r²SCAN predicts that H interstitial in 2:1:2 (In:Ga:Zn) amorphous In-Ga-Zn oxide (-1 charge, hydroxyl H on an O linked to Zn at 1.96, 2.28 Å and In at 2.53 Å, next O at 2.36 Å from H) (remark: a learned potential made the glass; this method's wavenumbers just missed their lab check) has a harmonic O–H stretch wavenumber of 3643 cm⁻¹, an O–H bond length of 0.968 Å and a Bader atomic charge of H of 0.52 e.
HSE06 on r2SCAN geometries predicts that an O atom (bonded to 1 In, 2 Ga and 1 Zn; 3.94 Å from the defect) at interstitial H (charge -1; as a hydroxyl; nearest metals Zn at 2.6 Å, In at 2.6 Å, In at 2.7 Å, Ga at 3.0 Å and In at 3.4 Å) in InGaZnO₄ (amorphous, quench rate = 270 K/ps) (remark: such values missed their lab check; a learned potential made the glass; metals trap two of the electrons, and in HSE06 such forms are almost never as stable as charge +1) has a nuclear quadrupole coupling constant C_Q of ¹⁷O of 3.49 MHz.